First-principles data

crystal, case, method, remark, result
hydroxylated (-111) face of monoclinic-phase ZrO₂ with bridge-bonded OH at an areal density of 4.5 nm⁻², "band of the Zr-O stretch of O bonded to Hf and Zr (mixed with the antisymmetric Zr-O stretch of O bonded to Hf and three Zr; the lower in wavenumber of 2 such; one mode per cell) at the reacting site after the step O-H* + O-HfCl3* → (O)2HfCl2* + HCl (earlier: HfCl4 binds at O-H and loses Cl as HCl), cell covering 1.3 square nanometres", DFT-PBEsol, "not checked against measurements; the product may have lower forms; less sure, as it couples to atoms that were held; rough, from few k-points", in-plane infrared intensity I_x + I_y per cell 480 km/mol
Ga vacancy near the interface between HfO₂ and GaN(0001), "GaN (000-1) N-face against HfO₂, interface 2, 4.2 Å into GaN, site bonded to 4 N", DFT-HSE06, one site in one model; this method missed its lab check, "Fermi level position above the GaN VBM where the stable charge state changes between -1 and -2 1.60 eV; trap depth below the GaN conduction band edge, -1/-2 transition 1.61 eV; defect level (-1/-2) above E_V of a-HfO₂ 2.24 eV; trap level (-1/-2) below E_C of a-HfO₂ 3.32 eV; Fermi level position above the GaN VBM where the stable charge state changes between -2 and -3 2.02 eV; trap depth below the GaN conduction band edge, -2/-3 transition 1.19 eV"